Simulation summary

| Compound | Case | Functional | Remark | Conduction band minimum below the vacuum level [eV] |
|---|---|---|---|---|
| WSe2 | 2D slab, at the lattice parameters of WS2 | PBE0@PBE | - | 2.95 |
| CdPb5O6 | 2D slab, εyy = +1%, other strain components zero, y in-plane and ⊥ shortest lattice vector | HSE06@PBE | - | 2.10 |
| ordered WS1.5Se0.5 | 2D slab | HSE06 | doubtful | 3.56 |
| WMoSe4 | sheet, +2.25% uniaxial strain in its plane, at right angles to a shortest lattice vector | PBE | - | 3.90 |
| ordered WSe1.5Te0.5 | 2D slab | PBE | doubtful | 3.76 |
| MoO3 | 2D slab | HSE06@PBE | - | 6.35 |
| PbBr2 | 2D slab | PW91 | - | 4.34 |
| As4P3I3 | sheet, +4% biaxial strain in its plane | PBE | doubtful | 5.18 |
| InSbSeTe2 | 2D slab | PBE | doubtful | 4.40 |
| ordered GaSe0.5S0.5 | 2D slab | HSE06@PBE | doubtful | 3.45 |
| Zr3Cl4F2 | 2D slab, -1.5% in-plane uniaxial strain perpendicular to the shortest lattice vector | HSE06@PBE | - | 2.52 |
| ScSbSTe2 | 2D slab | LDA | doubtful | 4.72 |
| ordered W0.5Mo0.5Te2 | 2D slab | PBE+SOC | - | 3.73 |
| GeS | 2D slab | HSE06@PBE | - | 2.94 |
| SnGeTe2 | sheet | PBE+SOC | doubtful | 3.22 |
| ordered Zr0.25Hf0.75S2 | 2D slab, at the lattice parameters of ZrPb3S8 | HSE06 | - | 4.78 |